Crystal & Space group & Method & Result \\
\hline
Na$_4$Y$_3$BiS$_8$ & R$\bar{3}$m, no. 166 & r²SCAN+SOC & spin splitting of the valence band 0.00 meV; linear-in-k valence-band spin-splitting parameter 0.00 eV Å; spin-orbit-induced spin splitting in the conduction band 0.00 meV; CB spin-splitting coefficient α 0.00 eV Å \\
In2TiO5 & Pnma & r²SCAN+SOC & spin splitting of the valence band 0.00 meV; linear-in-k valence-band spin-splitting parameter 0.00 eV Å; spin-orbit-induced spin splitting in the conduction band 0.00 meV; CB spin-splitting coefficient α 0.00 eV Å \\
CsNa$_2$YCl$_6$ & R3, no. 146 & r²SCAN+SOC & spin splitting of the valence band 9 meV; linear-in-k valence-band spin-splitting parameter 0.06 eV Å; spin-orbit-induced spin splitting in the conduction band 24 meV \\
C$_6$H$_2$ClLi$_2$N$_9$ & P1, no. 1 & r²SCAN+SOC & spin splitting of the valence band 0.00 meV; spin-orbit-induced spin splitting in the conduction band 0.00 meV \\
RbLaZnBr$_6$ & P$\bar{3}$1c, no. 163 & r²SCAN+SOC & spin splitting of the valence band 0.00 meV; linear-in-k valence-band spin-splitting parameter 0.00 eV Å; spin-orbit-induced spin splitting in the conduction band 0.00 meV; CB spin-splitting coefficient α 0.00 eV Å \\
K$_4$YAc$_3$O$_8$ & R$\bar{3}$m, no. 166 & r²SCAN+SOC & spin splitting of the valence band 0.00 meV; linear-in-k valence-band spin-splitting parameter 0.00 eV Å; spin-orbit-induced spin splitting in the conduction band 0.00 meV; CB spin-splitting coefficient α 0.00 eV Å \\
PtS$_2$Cl$_8$ & P2$_1$/c, no. 14 & r²SCAN+SOC & spin splitting of the valence band 0.00 meV; linear-in-k valence-band spin-splitting parameter 0.00 eV Å; spin-orbit-induced spin splitting in the conduction band 0.00 meV; CB spin-splitting coefficient α 0.00 eV Å \\
Cs4GeCl6 & R-3c & r²SCAN+SOC & spin splitting of the valence band 0.00 meV; linear-in-k valence-band spin-splitting parameter 0.00 eV Å; spin-orbit-induced spin splitting in the conduction band 0.00 meV; CB spin-splitting coefficient α 0.00 eV Å \\
Ca$_4$As$_3$ & Pbam, no. 55 & r²SCAN+SOC & spin splitting of the valence band 0.00 meV; linear-in-k valence-band spin-splitting parameter 0.00 eV Å; spin-orbit-induced spin splitting in the conduction band 0.00 meV; CB spin-splitting coefficient α 0.00 eV Å \\
Sc$_2$O$_2$S & Fddd, no. 70 & r²SCAN+SOC & spin splitting of the valence band 0.00 meV; linear-in-k valence-band spin-splitting parameter 0.00 eV Å; spin-orbit-induced spin splitting in the conduction band 0.00 meV; CB spin-splitting coefficient α 0.00 eV Å \\
C9H19O4PSi & P21 & r²SCAN+SOC & spin splitting of the valence band 0.00 meV; spin-orbit-induced spin splitting in the conduction band 0.00 meV \\
SbSeBr & Pnma, no. 62 & r²SCAN+SOC & spin splitting of the valence band 0.00 meV; linear-in-k valence-band spin-splitting parameter 0.00 eV Å; spin-orbit-induced spin splitting in the conduction band 0.00 meV; CB spin-splitting coefficient α 0.00 eV Å \\
C$_6$H$_5$BKN$_3$ & P$\bar{1}$, no. 2 & r²SCAN+SOC & spin splitting of the valence band 0.00 meV; linear-in-k valence-band spin-splitting parameter 0.00 eV Å; spin-orbit-induced spin splitting in the conduction band 0.00 meV; CB spin-splitting coefficient α 0.00 eV Å \\
Rb$_2$ZrBr$_8$ & C2/m, no. 12 & r²SCAN+SOC & spin splitting of the valence band 0.00 meV; linear-in-k valence-band spin-splitting parameter 0.00 eV Å; spin-orbit-induced spin splitting in the conduction band 0.00 meV; CB spin-splitting coefficient α 0.00 eV Å \\
RbAuGa$_2$Br$_8$ & P$\bar{3}$, no. 147 & r²SCAN+SOC & spin splitting of the valence band 0.00 meV; linear-in-k valence-band spin-splitting parameter 0.00 eV Å; spin-orbit-induced spin splitting in the conduction band 0.00 meV; CB spin-splitting coefficient α 0.00 eV Å \\
CsRb5Br6 & C2/m & r²SCAN+SOC & spin splitting of the valence band 0.00 meV; linear-in-k valence-band spin-splitting parameter 0.00 eV Å; spin-orbit-induced spin splitting in the conduction band 0.00 meV; CB spin-splitting coefficient α 0.00 eV Å \\